First-principles data

Q: What does rev-vdW-DF2 give for hexagonal MoSi2(10-11), Si-terminated, with one top-plane Si replaced by I (iodine relaxes away from the ideal site)?
A: The I height above the topmost atoms of the clean surface is 1.34 angstrom, the I displacement from the ideal lattice site is 2.11 angstrom, the distance from the iodine atom to its nearest silicon neighbor is 2.65 angstrom, the distance from the iodine atom to its nearest molybdenum neighbor is 2.88 angstrom, the partial charge on I from Bader analysis is -0.35 e and the maximum host-atom displacement is 0.19 angstrom.